Mn6Ge2P in P-62m by DFT-r2SCAN → a 6.392 Å, cell parameter along the c axis 3.394 Å, density 6.995 g/cm3, mean nearest-neighbor separation 2.413 Å, closest atom–atom distance 2.314 Å
chalcopyrite ZnSnP2 in I-42d, Re substituting for Zn, 1 in 8 by DFT-r2SCAN → a 5.662 Å, cell parameter along the c axis 11.31 Å, avg. dopant–NN distance (4 neighbors) 2.275 Å, ΔV/V (per-atom volumes) 0.233 %
ordered Sn0.2Ge0.6Si0.2 in Cm by DFT-r2SCAN → a 13.59 Å, b-axis lattice constant 4.103 Å, cell parameter along the c axis 10.05 Å
beta1-AlCu3 in Fm-3m, Mo substitutional on Al (MoAl), 1 in every 8 substituted by DFT-r2SCAN → a 5.801 Å, avg. dopant–NN distance (8 neighbors) 2.571 Å, ΔV/V (per-atom volumes) 0.967 %
Hf3S5Te in P3m1, Sb substitutional on Te (SbTe), 1 in every 4 substituted by r2SCAN+D3(BJ) → a 3.660 Å, cell parameter along the c axis 18.27 Å, avg. dopant–NN distance (3 neighbors) 2.947 Å, ΔV/V (per-atom volumes) -0.455 %
Ni2CuAl in I4/mmm, Ga substituting for Al, 1 in 8 by DFT-r2SCAN → a 3.742 Å, cell parameter along the c axis 6.432 Å, avg. dopant–NN distance (12 neighbors) 2.529 Å, ΔV/V (per-atom volumes) 0.086 %
GdAl2Si2 in P-3m1, Ca substituting for Gd, 1 in 6 by DFT-PBEsol → a 4.171 Å, cell parameter along the c axis 6.607 Å, avg. dopant–NN distance (6 neighbors) 2.967 Å, ΔV/V (per-atom volumes) 0.502 %
Y3Co2Al9 in C2/m by DFT-r2SCAN → a 10.52 Å, b-axis lattice constant 12.09 Å, cell parameter along the c axis 4.254 Å
AlCo2Si2 in P-3m1, Re substitutional on Co (ReCo), 1 in every 12 substituted by DFT-r2SCAN → a 3.918 Å, cell parameter along the c axis 4.641 Å, avg. dopant–NN distance (11 neighbors) 2.542 Å, ΔV/V (per-atom volumes) 2.594 %
IrGe4 in P3121, Cr substituting for Ge (site 1 of 3), 1 in 24 by DFT-r2SCAN → a 6.219 Å, cell parameter along the c axis 7.801 Å, avg. dopant–NN distance (9 neighbors) 2.759 Å, ΔV/V (per-atom volumes) -0.322 %
MnCuSrSe3 in Cmcm by DFT-r2SCAN → a 3.980 Å, b-axis lattice constant 13.27 Å, cell parameter along the c axis 9.940 Å
nickel disilicide in I4/mmm, Al substitutional on Ni (AlNi), biaxial ε∥ = -0.75% on (001), doping level 1/8 by DFT-PBEsol → a 3.783 Å, cell parameter along the c axis 5.630 Å, avg. dopant–NN distance (8 neighbors) 2.460 Å, ΔV/V (per-atom volumes) 3.358 %